[r2SCAN+rVV10] C9H18CoN3OS2 [P-1]: conduction-band effective mass = 19.00 m_e
[r2SCAN+rVV10] Cu2SnCl6 [R-3]: conduction-band effective mass = 0.50 m_e